Computed values

W(CH3)6 + GeH4 → WH(CH3)5 + GeH3CH3 ligand-exchange transition state in the gas phase, via the spin-singlet route / ωB97X-D3(BJ) / bond-forming Ge···C distance 2.13 Å / Mayer bond order of the forming Ge-C bond 0.70